Simulation summary

When the band of the O-H stretch of hydrogen-bonded OH bonded to two Hf (the lower in wavenumber of 2 such; one mode per cell) at the reacting site after the step O-H* + O-HfCl3* → (O)2HfCl2* + HCl (earlier: HfCl4 binds at O-H and loses Cl as HCl; one surface proton had also moved) on (001) facet of monoclinic HfO2 hydroxylated to 7.6 bridging OH sites per nm² (computational cell 1.1 nm² in area) is calculated with r²SCAN+rVV10 (remark: the product may have lower forms), the mean length of the stretching bonds is 1.001 Å, the Cartesian force constant between the bond's two atoms (along the bond) is 31.9 eV/Å² and the hydrogen-bond length from H to O is 1.66 Å.
We ran DD-r²SCAN on the vacancy-vacancy pair (VO–VO) in alpha-quartz SiO2 (#154) (total spin moment of 0 μB in the +2 charge state and 1 μB in the +1 charge state) (remark: one charge is never the lowest (negative U); an unsure charge correction) and found that its transition level above valence band (+2/+1) is 5.23 eV and its transition level below conduction band (+2/+1) is 5.35 eV.